Calculated properties

Q: What does r2SCAN+rVV10 give for the (10-10) surface of HfNi3Ge2 (P63/mmc) (3.5 Å film)?
A: The density of states within about 0.2 eV of the Fermi level is 0.921 states/eV per atom.

Task: estimate the DFT-LDA result for a (11-20)-oriented surface of NiAgAl3 (R3m, no. 160) (t_film = 7.1 Å) (remark: doubtful).
Answer: density of states within about 0.2 eV of the Fermi level 0.495 states/eV per atom

Task: estimate the DFT (PBEsol) result for BaAgZn2 (R-3m, no. 166).
Answer: density of states within about 0.2 eV of the Fermi level 0.664 states/eV per atom, mean Fermi velocity 5.176 10⁵ m/s, shear modulus (Hill average) 14.52 GPa, Young's modulus (Hill average) 39.28 GPa, elastic constant C11 93.08 GPa and elastic constant C12 45.02 GPa

Q: What does HSE12s give for a (110) film of IrRh4 (about 8 Å thick ({210} on the underlying cubic axes), with Cu for the outermost Rh)?
A: The density of states within about 0.2 eV of the Fermi level is 0.765 states/eV per atom.

Q: What does hybrid DFT (HSE06) give for a (001) film of Ta3Mo (about 11 Å thick ({332} on the underlying cubic axes))?
A: The density of states within about 0.2 eV of the Fermi level is 0.708 states/eV per atom.

Q: What does DFT (r2SCAN) give for a (10-11)-oriented surface of V6Fe7 (R-3m, no. 166) (t_film = 11.8 Å) (remark: doubtful)?
A: The density of states within about 0.2 eV of the Fermi level is 0.932 states/eV per atom, the spin polarisation near the Fermi level is -7.24 % and the largest spin moment on one atom is 3.161 μB.

Task: estimate the DFT (PBEsol) result for a (010)-oriented surface of HfRuSi (Pnma, no. 62) (t_film = 8.1 Å).
Answer: density of states within about 0.2 eV of the Fermi level 0.815 states/eV per atom

Task: estimate the v2-sregTM result for the (10-10) surface of Mg3La3IrPd2 (P-62m) (6.5 Å film).
Answer: density of states within about 0.2 eV of the Fermi level 0.717 states/eV per atom

Task: estimate the DFT (PBEsol) result for a (110)-oriented surface of Zr5Fe4Co (P4/mmm, no. 123) (t_film = 8.9 Å).
Answer: density of states within about 0.2 eV of the Fermi level 0.944 states/eV per atom, spin polarisation near the Fermi level -31.02 % and largest spin moment on one atom 1.048 μB

Q: What does MGGAC give for LaIrAl3 (I4mm, no. 107)?
A: The density of states within about 0.2 eV of the Fermi level is 0.561 states/eV per atom.

Task: estimate the DFT (r2SCAN) result for the (110) surface of MgMnAu2 (P4/mmm) (9.1 Å film).
Answer: density of states within about 0.2 eV of the Fermi level 0.380 states/eV per atom, spin polarisation near the Fermi level -11.65 % and largest spin moment on one atom 4.326 μB

Q: What does DFT (PBEsol) give for a (100)-oriented surface of TaWN (P4/nmm, no. 129) (t_film = 6.1 Å)?
A: The density of states within about 0.2 eV of the Fermi level is 0.693 states/eV per atom.

Task: estimate the DFT (r2SCAN) result for the (010) surface of WRh2 (Pnma) (8.7 Å film).
Answer: density of states within about 0.2 eV of the Fermi level 0.918 states/eV per atom

Task: estimate the DFT (PBEsol) result for a (10-10)-oriented surface of Pd6SnSb2 (P-62m, no. 189) (t_film = 19.3 Å).
Answer: density of states within about 0.2 eV of the Fermi level 0.362 states/eV per atom

Task: estimate the DFT (PBEsol) result for a (10-10)-oriented surface of Ti2Mn3Si (P63/mmc, no. 194) (t_film = 4.1 Å).
Answer: density of states within about 0.2 eV of the Fermi level 1.339 states/eV per atom, spin polarisation near the Fermi level -16.89 % and largest spin moment on one atom 3.173 μB

Task: estimate the DFT (PBEsol) result for a (11-20)-oriented surface of MgGa (P-6m2, no. 187) (t_film = 9.5 Å) (remark: doubtful).
Answer: density of states within about 0.2 eV of the Fermi level 0.420 states/eV per atom

Q: What does DFT-LDA give for a (100) thin film of YbCuSb2 (~13 Å thick)?
A: The density of states within about 0.2 eV of the Fermi level is 0.488 states/eV per atom.

Task: estimate the r2SCAN+rVV10 result for Hf5Ru4Co (P4/mmm, no. 123).
Answer: density of states within about 0.2 eV of the Fermi level 0.365 states/eV per atom

Task: estimate the vdW-DF3-opt1 result for a (110)-oriented surface of MgHf2In3 (P4/mmm, no. 123) (t_film = 8.8 Å).
Answer: density of states within about 0.2 eV of the Fermi level 0.723 states/eV per atom

Q: What does r2SCAN+SOC give for ZrNb2N (P4/nmm, no. 129)?
A: The density of states within about 0.2 eV of the Fermi level is 0.675 states/eV per atom.

Task: estimate the HSE06+D3(BJ) result for a nanosheet of Cu2Sb2Se5 (C2/m, no. 12) (1 monolayer).
Answer: density of states within about 0.2 eV of the Fermi level 0.424 states/eV per atom

Task: estimate the vdW-DF3-opt2 result for a (100)-oriented surface of CoNi2Al4 (C2/m, no. 12) (t_film = 8.8 Å).
Answer: density of states within about 0.2 eV of the Fermi level 0.374 states/eV per atom

Q: What does DFT (PBEsol) give for a (100)-oriented surface of Pd3Se (Cmcm, no. 63) (t_film = 11.5 Å)?
A: The density of states within about 0.2 eV of the Fermi level is 0.589 states/eV per atom.

Task: estimate the mTASK result for a (101)-oriented surface of Ru2Al3 (I4/mmm, no. 139) (t_film = 9.0 Å).
Answer: density of states within about 0.2 eV of the Fermi level 0.291 states/eV per atom

Q: What does r2SCAN+D3(BJ)-ATM give for a (100)-oriented surface of MgPt5Al2 (I4/mmm, no. 139) (t_film = 10.0 Å)?
A: The density of states within about 0.2 eV of the Fermi level is 0.429 states/eV per atom.

Q: What does hybrid DFT (HSE06) give for a (010)-oriented surface of Ca2LaIr (Pnma, no. 62) (t_film = 4.8 Å)?
A: The density of states within about 0.2 eV of the Fermi level is 0.439 states/eV per atom.

Task: estimate the DFT (PBEsol) result for the (100) surface of AuIn6Bi2 (P2/m) (13.4 Å film).
Answer: density of states within about 0.2 eV of the Fermi level 0.446 states/eV per atom

Q: What does DFT (PBEsol) give for a (100)-oriented surface of TiPt2Cu (I4/mmm, no. 139) (t_film = 7.8 Å)?
A: The density of states within about 0.2 eV of the Fermi level is 1.042 states/eV per atom.

Task: estimate the r2SCAN+SOC result for LaScNi2Sn2 (P-3m1, no. 164).
Answer: density of states within about 0.2 eV of the Fermi level 0.434 states/eV per atom

Q: What does hybrid DFT (HSE06) give for a (001)-oriented surface of LaZnGa3 (P21/m, no. 11) (t_film = 22.8 Å)?
A: The density of states within about 0.2 eV of the Fermi level is 0.263 states/eV per atom.

Task: estimate the DFT (PBEsol) result for a (010)-oriented surface of Y3Ni2Si2 (Immm, no. 71) (t_film = 6.1 Å).
Answer: density of states within about 0.2 eV of the Fermi level 1.073 states/eV per atom

Q: What does MS1 give for a (001)-oriented surface of TiCuB (Cmcm, no. 63) (t_film = 7.5 Å)?
A: The density of states within about 0.2 eV of the Fermi level is 0.488 states/eV per atom.